Calculated properties

Within r²SCAN+rVV10, an unsupported (001) nanosheet comprising 6 cationic layers of m-ZrO2 (P21/c) (NH3 adsorbed on both faces, 2 per 27 Å² on each) (remark: not checked against measurements) is found to have a cation interlayer relaxation Δd_1,2 vs. bulk (counted from the surface inward, top and bottom averaged) of 0.6 %, a cation interlayer relaxation Δd_2,3 vs. bulk (counted from the surface inward, top and bottom averaged) of 0.0 % and a cation interlayer relaxation Δd_3,4 vs. bulk (counted from the surface inward, top and bottom averaged) of 0.1 %.